Computed values

Formula; Space group; System; Method; Result
Sn5Ge2Si5; P3m1; neutral silicon-on-germanium antisite defect (site 2 of 2), 36-atom simulation cell; HSE; density of electronic states g(E) within roughly 0.4 eV on either side of the Fermi level 0.034 states/eV per atom
hP16-WB3; P63/mmc; neutral N interstitial, 48-atom cell; r2SCAN+SOC; density of electronic states g(E) within roughly 0.4 eV on either side of the Fermi level 0.150 states/eV per atom
La2Ta4Si3GeC2; I4mm; -; r²SCAN; "density of electronic states g(E) within roughly 0.4 eV on either side of the Fermi level 0.503 states/eV per atom; ΔE_mix vs. P4/mmm LaTa2Si2C and P4/mmm LaTa2Ge2C -1.275 meV/atom"
Ga2InY5; I4/mcm; neutral oxygen at an interstitial site, 32-atom simulation cell; MGGAC; density of electronic states g(E) within roughly 0.4 eV on either side of the Fermi level 0.610 states/eV per atom
Ti4Co3Pt; C2/m; -; HSE; "density of electronic states g(E) within roughly 0.4 eV on either side of the Fermi level 0.387 states/eV per atom; spin polarization near the Fermi level 51.78 %; largest single-site spin moment (m_max) 1.751 Bohr magnetons"
ZnY6Te3S2; C2/m; chlorine replacing sulfur, sublattice concentration 1/6; HSE; density of electronic states g(E) within roughly 0.4 eV on either side of the Fermi level 0.339 states/eV per atom
Ta3Ti3C4Si2; P-3m1; -; BEEF-vdW; density of electronic states g(E) within roughly 0.4 eV on either side of the Fermi level 0.352 states/eV per atom
Li2HgHF6; C2/m; neutral Li vacancy, 30-atom cell; r2SCAN+SOC; density of electronic states g(E) within roughly 0.4 eV on either side of the Fermi level 0.242 states/eV per atom
scandium monogermanide; Cmcm; arsenic replacing germanium, 12.5% As doping; HSE; density of electronic states g(E) within roughly 0.4 eV on either side of the Fermi level 0.367 states/eV per atom
Zn9Mg2Sr; C2/m; neutral helium at an interstitial site, 36-atom simulation cell; HSE03; density of electronic states g(E) within roughly 0.4 eV on either side of the Fermi level 0.260 states/eV per atom
NbTaN; P-3m1; neutral native niobium interstitial, 24-atom simulation cell; r²SCAN; density of electronic states g(E) within roughly 0.4 eV on either side of the Fermi level 0.478 states/eV per atom
Nb5Ta3As3P5; Cm; neutral phosphorus-on-arsenic antisite defect (site 2 of 3), 32-atom simulation cell; HSE; density of electronic states g(E) within roughly 0.4 eV on either side of the Fermi level 0.141 states/eV per atom